Calculated properties

hexagonal SrLa (space group P-6m2, #187); AM05; volume 42.0 Å³ per atom